cubic Laves phase ThOs<sub>2</sub>, Cu dopant on an Os site, 1-in-16 replacement | r2SCAN | lattice parameter a: 7.680 Å | mean distance between the dopant and its 6 nearest neighbours: 2.703 Å | lattice volume change on a per-atom basis: -0.554 %